* Bi-doped 3C-SiC (F-43m) with 6.25% of the Si sites substituted (3.0×10²¹ cm⁻³), periodic array of neutral dopants, at the undoped r2SCAN lattice, no spin-orbit coupling: TASK on r²SCAN geometries (remark: not checked against measurements) Fermi energy measured from the bottom of the conduction band for rigid filling of the undoped host bands with as many electrons 1.031 eV, DOS(EF) of the pristine host under equivalent rigid-band electron doping 5.2e+21 per eV per cm³